Simulation summary

Calculations on tetragonal PdInSb [P4/nmm, #129] with AM05 yield a calculated energy band gap of 0.00 eV.
Calculations on In2Al3P5 [I-4m2] (at 3 GPa) with SCAN yield a calculated energy band gap of 1.61 eV.
Calculations on rhombohedral LuNiF₆ [R3̄, #148] (on the lattice of LuRhF6) with PBEsol+U yield a calculated energy band gap of 1.86 eV.
With DFT (PBEsol), we obtain for RbNbO3 [R3m] (on the lattice of KNbO3) a calculated energy band gap of 2.08 eV.
With MGGAC, we obtain for orthorhombic Ni₂Ta₄S₇O₅ [Amm2, #38] a calculated energy band gap of 0.00 eV.
With DFT (r2SCAN), we obtain for triclinic AgGeSiP₃ [P1, #1] a calculated energy band gap of 0.00 eV.
Calculations on monoclinic K₂TeBr₃Cl₃ [Cm, #8] with HSE12 yield a calculated energy band gap of 3.42 eV.
With evGW0@PBEsol, we obtain for rhombohedral SrPbSn₂O₆ [R3, #146] a calculated energy band gap of 4.03 eV.
With DD-r²SCANH, we obtain for Rb2Zn2OSe2 [C2/m] a calculated energy band gap of 3.92 eV.
With r²SCAN0, we obtain for trigonal ScGaAl₂N₄ [P3m1, #156] (+0.5% uniaxial strain along [0001]) a calculated energy band gap of 5.03 eV.
With hybrid DFT (HSE06), we obtain for As3GaN4 [P3m1] a calculated energy band gap of 0.00 eV.
With hybrid DFT (HSE06), we obtain for hexagonal TiAgIn [P6₃/mmc, #194] a calculated energy band gap of 0.00 eV.
Calculations on triclinic Ag₄S₃O₃ [P1, #1] (+2% biaxial strain in the (100) plane, other dimensions held) with GW (G0W0 from HSE06) (remark: doubtful) yield a calculated energy band gap of 0.93 eV.
Calculations on orthorhombic TaW [Cmme, #67] with DFT (r2SCAN) yield a calculated energy band gap of 0.00 eV.
Calculations on Sc4Co [I4/m] (+1% biaxial strain in the (100) plane) with hybrid DFT (HSE06) yield a calculated energy band gap of 0.00 eV.
Calculations on InGa5As3Sb3 [P3m1] (+0.8% biaxial strain in the (0001) plane) with r²SCAN50 yield a calculated energy band gap of 2.32 eV.